Simulation summary

* YNiSb in F-43m: r2SCAN meta-GGA (remark: signs depend on the cell's orientation) electro-optic tensor element r41 2.11 pm/V
* HfZrS6 in Pm: r2SCAN and r2SCAN+rVV10 (remark: signs depend on the cell's orientation) electro-optic tensor element r23 0.05 pm/V, electro-optic tensor element r51 0.04 pm/V, electro-optic tensor element r21 -0.01 pm/V, electro-optic tensor element r62 0.00 pm/V
* HgZn2Te3 in Cc: r2SCAN and r2SCAN+rVV10 (remark: signs depend on the cell's orientation) electro-optic tensor element r42 4.11 pm/V, electro-optic tensor element r13 4.02 pm/V, electro-optic tensor element r53 -0.49 pm/V, electro-optic tensor element r31 0.49 pm/V
* ZnIn2Se3S in P1: r2SCAN and r2SCAN+rVV10 (remark: signs depend on the cell's orientation) electro-optic tensor element r63 -4.01 pm/V, electro-optic tensor element r52 -3.49 pm/V, electro-optic tensor element r41 -3.46 pm/V, electro-optic tensor element r53 0.50 pm/V, electro-optic tensor element r31 0.34 pm/V, electro-optic tensor element r13 0.27 pm/V
* K2PbP4O12 in I-4: r2SCAN meta-GGA (remark: signs depend on the cell's orientation) electro-optic tensor element r13 3.34 pm/V, electro-optic tensor element r63 2.81 pm/V, electro-optic tensor element r41 1.58 pm/V, electro-optic tensor element r51 1.35 pm/V
* YNbRh2Sb2 in Pmn21: r2SCAN meta-GGA (remark: signs depend on the cell's orientation) electro-optic tensor element r23 -0.70 pm/V, electro-optic tensor element r42 -0.69 pm/V, electro-optic tensor element r33 0.67 pm/V, electro-optic tensor element r13 0.63 pm/V, electro-optic tensor element r51 0.57 pm/V
* Na2ZnSi2O6 in Fdd2: r2SCAN meta-GGA (remark: signs depend on the cell's orientation) electro-optic tensor element r23 1.01 pm/V, electro-optic tensor element r13 0.66 pm/V, electro-optic tensor element r42 0.31 pm/V, electro-optic tensor element r33 0.22 pm/V, electro-optic tensor element r51 0.03 pm/V
* Ag2B2SeS3 in C2: r2SCAN meta-GGA (remark: signs depend on the cell's orientation) electro-optic tensor element r32 -2.05 pm/V, electro-optic tensor element r61 1.53 pm/V, electro-optic tensor element r12 1.51 pm/V, electro-optic tensor element r43 -1.41 pm/V, electro-optic tensor element r63 -1.28 pm/V, electro-optic tensor element r52 -1.06 pm/V
* LaCu2ScO2Se2 in P4mm: r2SCAN meta-GGA (remark: signs depend on the cell's orientation) electro-optic tensor element r51 10.2 pm/V, electro-optic tensor element r13 1.76 pm/V, electro-optic tensor element r33 1.37 pm/V
* Zn2NF in Pna2_1: r2SCAN meta-GGA (remark: signs depend on the cell's orientation) electro-optic tensor element r51 -1.44 pm/V, electro-optic tensor element r13 1.07 pm/V, electro-optic tensor element r23 0.75 pm/V, electro-optic tensor element r42 -0.65 pm/V, electro-optic tensor element r33 0.07 pm/V
* SrTiGe2O7 in C2: r2SCAN meta-GGA (remark: signs depend on the cell's orientation) electro-optic tensor element r63 1.30 pm/V, electro-optic tensor element r61 -0.25 pm/V
* orthorhombic ZrMo2O8: r2SCAN meta-GGA (remark: signs depend on the cell's orientation) electro-optic tensor element r23 3.26 pm/V, electro-optic tensor element r33 1.89 pm/V, electro-optic tensor element r42 1.53 pm/V, electro-optic tensor element r13 0.76 pm/V, electro-optic tensor element r51 0.15 pm/V
* Ba2ScInS5 in Cmc2_1: r2SCAN and r2SCAN+rVV10 (remark: signs depend on the cell's orientation) electro-optic tensor element r13 1.92 pm/V, electro-optic tensor element r51 1.89 pm/V, electro-optic tensor element r42 -1.57 pm/V, electro-optic tensor element r23 -0.59 pm/V, electro-optic tensor element r33 -0.30 pm/V
* ordered Mg0.5Zn0.5O in Pna2_1: r2SCAN meta-GGA (remark: signs depend on the cell's orientation) electro-optic tensor element r33 -3.27 pm/V, electro-optic tensor element r23 1.34 pm/V, electro-optic tensor element r13 1.22 pm/V, electro-optic tensor element r42 1.06 pm/V, electro-optic tensor element r51 1.05 pm/V
* La2Cu2O2TeS in P4mm: r2SCAN meta-GGA (remark: signs depend on the cell's orientation) electro-optic tensor element r51 2.92 pm/V, electro-optic tensor element r33 1.60 pm/V, electro-optic tensor element r13 -0.64 pm/V
* MgZnSeS in P3m1: r2SCAN meta-GGA (remark: signs depend on the cell's orientation) electro-optic tensor element r22 1.48 pm/V, electro-optic tensor element r33 0.51 pm/V, electro-optic tensor element r13 -0.48 pm/V, electro-optic tensor element r51 -0.28 pm/V
* In2Se2S in I4_1md: r2SCAN and r2SCAN+rVV10 (remark: signs depend on the cell's orientation) electro-optic tensor element r33 -2.53 pm/V, electro-optic tensor element r13 0.81 pm/V, electro-optic tensor element r51 -0.20 pm/V
* Cu3TaSe2S2 in Cmm2: r2SCAN meta-GGA (remark: signs depend on the cell's orientation) electro-optic tensor element r51 -0.88 pm/V, electro-optic tensor element r13 -0.76 pm/V, electro-optic tensor element r23 0.61 pm/V, electro-optic tensor element r33 0.61 pm/V, electro-optic tensor element r42 0.56 pm/V
* BaCaMgP2 in Cmc21: r2SCAN and r2SCAN+rVV10 (remark: signs depend on the cell's orientation) electro-optic tensor element r33 4.42 pm/V, electro-optic tensor element r42 -1.25 pm/V, electro-optic tensor element r23 -1.03 pm/V, electro-optic tensor element r13 -0.89 pm/V, electro-optic tensor element r51 -0.16 pm/V
* Ag3PdF7 in Cm: r2SCAN meta-GGA (remark: signs depend on the cell's orientation) electro-optic tensor element r42 -2.86 pm/V, electro-optic tensor element r23 -2.20 pm/V, electro-optic tensor element r11 2.20 pm/V, electro-optic tensor element r53 0.92 pm/V
* Na4Ga3Ge3O12Cl sodalite: r2SCAN meta-GGA (remark: signs depend on the cell's orientation) electro-optic tensor element r41 -1.21 pm/V
* NaPO3NH3 in P6_3: r2SCAN meta-GGA (remark: signs depend on the cell's orientation) electro-optic tensor element r51 1.83 pm/V, electro-optic tensor element r13 1.38 pm/V, electro-optic tensor element r33 1.01 pm/V, electro-optic tensor element r41 -0.01 pm/V
* Bi4MgO8 in P1: r2SCAN meta-GGA (remark: signs depend on the cell's orientation) electro-optic tensor element r33 13.0 pm/V, electro-optic tensor element r11 -8.09 pm/V, electro-optic tensor element r23 7.08 pm/V, electro-optic tensor element r42 5.52 pm/V, electro-optic tensor element r22 -3.96 pm/V, electro-optic tensor element r61 -2.82 pm/V
* La2Si2O7 in P1: r2SCAN meta-GGA (remark: signs depend on the cell's orientation) electro-optic tensor element r42 -0.15 pm/V, electro-optic tensor element r43 -0.05 pm/V, electro-optic tensor element r52 -0.04 pm/V, electro-optic tensor element r41 -0.03 pm/V, electro-optic tensor element r23 0.02 pm/V, electro-optic tensor element r13 0.00 pm/V